Computed values

C$_{2}$H$_{6}$ on Mo(321) | rev-vdW-DF2 | minimum adsorbate–surface C–Mo distance: 2.70 angstrom | maximum C-H bond length within the adsorbate: 1.12 angstrom | r(C–C) within the adsorbate: 1.52 angstrom